Formula & Symmetry & Theory & c$_{33}$ [GPa] & c$_{44}$ [GPa] & Polycrystalline Poisson's ratio ν (Hill average) & Longitudinal wave velocity of the polycrystalline aggregate [km s⁻¹] & Speed of sound (shear waves, polycrystal) [km s⁻¹] & Debye temperature (elastic) [K] \\
\hline
Pt$_{4}$Mg$_{3}$Al & I4/mmm & DFT (PBEsol) & 206.7 & 89.15 & 0.280 & 4.588 & 2.535 & 340.9 \\